Calculated properties

Within RPBE//r2SCAN+rVV10, the etch step *GaCl + HCl(g) → *GaCl-Cl + H (on 1 As), where Cl is shared with Ga (HCl splitting its H-Cl bond; once the site has reacted with 1 HCl) on bare GaAs(110) (1.35 nm² cell) (remark: not checked against measurements; a barrierless path may exist; a higher saddle may lie on the way; a lower path may exist; the molecule first splits at other atoms; the saddle covers only a later part of the step; the saddle covers only part of the step) is found to have a ΔE‡_rev of 0.18 eV.